Simulation summary

compound  symmetry  system  method  remark  energy of substitution [eV]
V4MoAl  P4/mmm  Tl substituting for Al, 1 in 4  PET-OMAD-S (machine-learned potential)  -  1.48
orthorhombic Nb2Ir2GaBi  Fdd2, #43  osmium-for-iridium substitution (Os(Ir)), 1 in 8  r2SCAN  -  1.63
cubic MgFeRhPt  F-43m, #216  silver-for-rhodium substitution (Ag(Rh)), 1 in 8  rMS-RPBEl  doubtful: it includes the strain energy of another functional's geometry  0.89
Mg3Sc2SiO8  Cm  Cu substituting for Mg (site 1 of 3), 1 in 6  MS-B86bl  doubtful: it includes the strain energy of another functional's geometry  4.76
FeSi2  Cmce  Pd substituting for Si (site 2 of 2), 1 in 16  MACE-MPA-0 (machine-learned potential)  -  0.95
orthorhombic LaNi4Si  Cmmm, #65  zirconium-for-lanthanum substitution (Zr(La)), 1 in 6  PBEsol  -  -0.22
wurtzite cadmium sulphide  P6_3mc, #186  lutetium-for-cadmium substitution (Lu(Cd)), 1 in 18  HSE06  doubtful  -1.66
tetragonal Ce5Si3  I4/mcm, #140  tin-for-silicon substitution (Sn(Si)) (10-fold site), 1 in 12  PBEsol  -  0.29
CaPtGa5  P4/mmm  Cd substituting for Ga (12-fold site), 1 in 20  r2SCAN  -  0.12
T′-lanthanum cuprate  I4/mmm, #139  iridium-for-copper substitution (Ir(Cu)), 1 in 5  PBEsol  -  0.95
Cu2ZnSnS4  I-42m  Ge substituting for Zn, 1 in 4  SevenNet-l3i5 (machine-learned potential)  -  1.68
Zn2Cl3Br  Pmm2  Sb substituting for Zn (next to 2 Br and 2 Cl), 1 in 8  r2SCAN+D3(BJ)-ATM  -  2.83
trigonal Au4Ag5InSn2  P3m1, #156  zinc-for-tin substitution (Zn(Sn)) (site 1 of 2), 1 in 8  HSE06  -  -0.71
triclinic Sr2SbSnAs  P-1, #2  selenium-for-arsenic substitution (Se(As)), 1 in 6  r2SCAN  -  -0.90
hexagonal Zr5CuSb3  P6_3/mcm, #193  lithium-for-copper substitution (Li(Cu)), 1 in 4  PBEsol  -  0.93
MgPt8  I4/mmm  Cu substituting for Pt (next to 1 Mg and 11 Pt), 1 in 24  r2SCAN  -  0.03
Sr2Ag3ZnAl4  C222  In substituting for Ag (4-fold site), 1 in 9  HSE06  -  -0.30
triclinic ordered MoSe1.25Te0.75  P1, #1  phosphorus-for-tellurium substitution (P(Te)) (site 1 of 3), 1 in 6  LDA  doubtful: it includes the strain energy of another functional's geometry  0.44
monoclinic Mg2Ge2PAs3  C2, #5  silicon-for-germanium substitution (Si(Ge)), 1 in 8  PET-MAD-S 1.6+D3(BJ) (machine-learned potential)  -  -0.34
rhombohedral Ba2LaTaO6  R-3, #148  scandium-for-tantalum substitution (Sc(Ta)), 1 in 4  r2SCAN+rVV10  doubtful: it includes the strain energy of another functional's geometry  4.71
orthorhombic ordered Sn0.5Ge0.25Si0.25  I2_12_12_1, #24  antimony-for-tin substitution (Sb(Sn)) (next to 2 Ge and 2 Sn), 1 in 16  HSE06  doubtful: it includes the strain energy of another functional's geometry  0.55
tetragonal Mg2InBi  P4/mmm, #123  tin-for-bismuth substitution (Sn(Bi)), 1 in 8  r2SCAN  -  0.02
tetragonal Zr3Pt5  P4/mmm, #123  scandium-for-zirconium substitution (Sc(Zr)) (14-fold site), 1 in 12  r2SCAN  doubtful  -0.12
Zr4CoAg  P4/mcc  Hf substituting for Zr, 1 in 16  PBEsol  -  0.04
Pt7In  Fm-3m  Ga substituting for In, 1 in 8  PBEsol  -  -0.34
tetragonal Pd3Ni  I4/mmm, #139  manganese-for-nickel substitution (Mn(Ni)), 1 in 8  PBEsol  -  -0.83
tetragonal ordered Ge0.6Si0.4  I-4m2, #119  tin-for-silicon substitution (Sn(Si)) (site 1 of 2), 1 in 20  HSE06  doubtful: it includes the strain energy of another functional's geometry  0.29
triclinic MnTiVSe4  P1, #1  zirconium-for-titanium substitution (Zr(Ti)), 1 in 4  PBEsol  doubtful: it relaxed to a cell whose proportions differ from the given one's by over 8%  -0.31
monoclinic ZnN6  C2, #5  arsenic-for-zinc substitution (As(Zn)), 1 in 4  r2SCAN  -  3.30
SbSeCl  R-3m  Ge substituting for Sb, 1 in 8  r2SCAN+D3(BJ)  -  0.55
trigonal Nb3Mn7FeIn  P3m1, #156  scandium-for-niobium substitution (Sc(Nb)) (next to 3 In, 12 Mn and 1 Nb), 1 in 9  PET-OMAD-S (machine-learned potential)  -  -0.09
rhombohedral Ga4Al3P7  R3, #146  arsenic-for-phosphorus substitution (As(P)) (site 3 of 3), 1 in 21  rev-vdW-DF2  doubtful: it includes the strain energy of another functional's geometry  0.25